DFT results

Task: estimate the r2SCAN ΔSCF on r2SCAN+rVV10 geometries result for a surface Zn atom (bonded to 3 O, and to Cl of the adsorbate; 1.5 Å below the adsorbate-free surface's top heavy atom) beside intact adsorbed SiH2Cl2 on hydroxylated wurtzite ZnO(0001) with a bridging OH density of 5.6 × 10¹⁴ cm⁻² (coverage 0.92 × 10¹⁴ cm⁻²) (remark: its lab check passed, but had no case like this; the slab has an unscreened polarization field; at best metastable, as a reacted form is lower; a bond of the surface opens).
Answer: final-state (screening) contribution to the Zn 2p3/2 binding energy shift from the substrate line 0.02 eV